Computed values

- Ho$_3$Cu$_6$Sn$_5$ [Immm]: r²SCAN (remark: 4f moments left out) magnetization M 0.0 μ_B/atom
- gadolinium disilicate (Gd$_2$Si$_2$O$_7$) [Pnma]: r²SCAN (remark: the magnetic order is undecided) magnetization M 0.0 μ_B/atom
- gamma''-NbNi$_3$: r²SCAN magnetization M 0.0 μ_B/atom
- LiNbO3-type PbZnO3 [R3c]: r²SCAN magnetization M 0.0 μ_B/atom
- Ca$_2$Fe$_2$N$_3$ [C2/m]: r²SCAN magnetization M 0.0 μ_B/atom
- Ag$_2$GaAlS$_4$ [I$\bar{4}$]: HSE06 magnetization M 0.0 μ_B/atom
- Lu$_2$Mo$_4$O$_{15}$ [P2$_1$/c]: HSE06 magnetization M 0.0 μ_B/atom
- TiTcSn$_4$ [I4/mcm]: r²SCAN magnetization M 0.0 μ_B/atom
- MgPb$_3$ [P$\bar{6}$m2]: r²SCAN magnetization M 0.0 μ_B/atom
- Rb$_2$Pb$_4$O$_7$ [P$\bar{1}$]: HSE06 magnetization M 0.0 μ_B/atom
- Sr₂ZnIrO₆ [No. 87]: r²SCAN magnetization M 0.0 μ_B/atom
- Cd3BeTe4 [I-42m]: r2SCAN0 magnetization M 0.0 μ_B/atom